First-principles data

1. Cu2WSe4 (I-42m), p-type carriers: HSE06 with spin–orbit coupling Seebeck coefficient at 600 K and a carrier concentration of 1e+18 cm⁻³ 660 uV/K, Seebeck coefficient at 600 K and a carrier concentration of 1e+19 cm⁻³ 462 uV/K, Seebeck coefficient at 600 K and a carrier concentration of 1e+20 cm⁻³ 272 uV/K, Seebeck coefficient at 600 K and a carrier concentration of 1e+21 cm⁻³ 116 uV/K